Task: estimate the r2SCAN result for a (111)-oriented Ag₃SbO₄ surface [P4₁22, No. 91].
Answer: surface energy γ 0.7 J/m2

Task: estimate the rev-vdW-DF2 result for Bi₂Sb [R-3m, No. 166].
Answer: V/N 36 Å3/atom

Task: estimate the r2SCAN result for a (01-13)-oriented YCuSe₂ surface [P3m1, No. 156].
Answer: surface energy γ 0.5 J/m2

Task: estimate the the study of a defect (r²SCAN, against HSE06's band edges) result for interstitial H in LiAlC [F-43m].
Answer: defect formation energy E_f (EF at midgap, most favorable chemical potentials) 1.38 eV